Crystal; Symmetry; experiment; Functional; Shear modulus μ [GPa]; E-modulus [GPa]
RuOs3O8; Immm; -; DFT-r2SCAN; 106; 281
FeSbO3; R3m; -; r2SCAN+U+rVV10; 33; 90
Ca2MgI6; P-31m; -; DFT-r2SCAN; 12; 32
YMn2Cu2As2Te2; P-3m1; -; DFT-r2SCAN; 15; 39
Nb12CrAl5C6; P-62m; -; DFT-r2SCAN; 108; 269
Be23Si3P14; Pm; -; DFT-r2SCAN; 70; 166
Al2V2O7; P-1; -; DFT-r2SCAN; 116; 296
WFe; Cmmm; -; DFT-r2SCAN; 110; 285
MnPd4Te; I4/mmm; -; DFT-r2SCAN; 28; 71
baria; F-43m; BaO (Fm-3m): shear modulus 36.7 GPa; DFT-r2SCAN; 9; 25
VSi; P2_13; -; DFT-r2SCAN; 85; 221
NiPd4; R-3m; -; DFT-r2SCAN; 69; 183
Cu2Cr3TeS4; P6/mmm; -; DFT-r2SCAN; 13; 36
W4Tc; R-3m; -; DFT-r2SCAN; 154; 399
Ta4Co8CuAl3; Pm-3m; -; DFT-r2SCAN; 113; 286
RbCr3O8; P-3; -; DFT-r2SCAN; 23; 50
SrAl2Sb2O7; R32; -; DFT-r2SCAN; 27; 72
Bi2Cd5O8; I4/mmm; -; DFT-r2SCAN; 54; 142
GaTi4N3; P63/mmc; -; DFT-r2SCAN; 158; 381
V4TcO8; R3m; -; DFT-r2SCAN; 69; 181
Fe9Si; P4/mmm; -; DFT-r2SCAN; 77; 202
NbVS4; Pmma; -; r2SCAN+rVV10; 31; 76
Sr2Sn2Te; R-3m; -; DFT-r2SCAN; 23; 57
CsCr2OsO6; P6_322; -; r2SCAN+U; 24; 64